First-principles data

AM05 run on CdZnTe2 (space group P-4m2), Mn substituting for Zn, 1 in 8 (remark: doubtful: it includes the strain energy of another functional's geometry) finished: substitution energy E_sub = 1.0 eV
DFT (PBEsol) run on monoclinic Au2Ag5Zn4 (space group C2/m), Zn-site Ni (Ni_Zn) (next to 7 Ag, 2 Au and 3 Zn), 1 of 12 replaced finished: substitution energy E_sub = 0.6 eV